Computed values

3R-CuInO₂(10-10), 4.8 Å thin film; revPBE+D3(BJ); E_vac − EF 5.47 eV
antifluorite Be₂B(111), 15.8 Å thin film; DFT-PBEsol; E_vac − EF 4.19 eV